| Formula | Case | Functional | Remark | Δφ_Bn on switching P from pointing toward the electrode to pointing away from it [eV] |
|---|---|---|---|---|
| short-circuited TiN(111)/AlN(0001)/TiN(111) capacitor with a wurtzite film and Ti-terminated electrodes | 16 cation planes thick, rock-salt TiN strained to fit the film, abrupt single-domain model | LDA on r2SCAN+rVV10 geometries | the same calculation in r2SCAN+rVV10 missed its lab check; sensitive to spin; includes any change in the interface's bonding | -0.26 |